Computed values

AlGaTa4 [P4/mcc, No. 124] by r²SCAN → states at Fermi level with spin-orbit coupling 0.58 per eV per atom
SnMnCr2N [P4/mmm, No. 123] by r²SCAN → resistivity times mean free path along worst axis 28.0 ×10⁻¹⁶ Ω m²
MoTl6O12 [R-3, No. 148] by r²SCAN → mean electron effective mass 0.19 electron masses
CuAuGa [P42/mmc] by r²SCAN → plasma frequency 6.66 eV, rms Fermi velocity 10.5 ×10⁵ m/s, resistivity times mean free path 12.1 ×10⁻¹⁶ Ω m², lowest plasma frequency 6.39 eV, highest plasma frequency 6.79 eV, resistivity times mean free path along best axis 11.5 ×10⁻¹⁶ Ω m²